First-principles data

According to transition-state theory on PBEsol, a single Cr atom adsorbed at an A-type, square-microfaceted step of Rh(111) (remark: the same calculation in r2SCAN+rVV10 missed its lab check on barriers) has an edge-diffusion jump rate per path along the base of the step at 25 °C of 2900 s⁻¹, an edge-diffusion jump rate per path along the base of the step at 100 °C of 210000 s⁻¹, an edge-diffusion jump rate per path along the base of the step at 250 °C of 2.9e+07 s⁻¹ and an edge-diffusion jump rate per path along the base of the step at 400 °C of 4.3e+08 s⁻¹.

According to r2SCAN+rVV10, one H2S molecule on free-standing graphene with a six-atom hole (one ring) (in its physisorption well) (remark: the molecule can also react with the sheet) has a centre-of-mass height above the mid-plane of the sheet of 2.32 Å, an in-plane c.m. offset from the middle of the defect of 0.08 Å, an angle between the line from the molecule's S to the mean of its H and the normal that points away from the sheet of 176 degrees, a net molecular charge (Bader) of 0.00 e, a minimum molecule–sheet distance d(H_mol–C_sheet) of 2.41 Å and a longest S–H bond, molecule of 1.347 Å.

At the r2SCAN-D4//ωB97X-D3(BJ) level, the homogeneous gas-phase protolytic reaction between Ti(NH2)2Cl2 and NH3 producing Ti(NH2)3Cl and HCl (remark: the same calculation in ωB97M-V missed its lab check on transition metals' reaction enthalpies) shows a ΔH_rxn at 298 K of 83.4 kJ/mol.

According to RPBE ΔSCF on r2SCAN+rVV10 geometries, a surface Pt atom (bonded to 9 Pt, and to Si of the adsorbate; 0.1 Å above the adsorbate-free surface's top heavy atom; one of 2 alike) beside reacted SiH2I2 (split into SiH (on Pt), H (on Pt) and 2 × I (on Pt)) on bare Pt(111) (coverage 0.94 per nm²) (remark: its lab check passed, but had no case like this; other products may be lower) has a Pt 4f7/2 BE (vs. E_F, one-point calibration to experiment) of 71.32 eV and a Pt 4f7/2 binding energy shift relative to the substrate peak of 0.26 eV.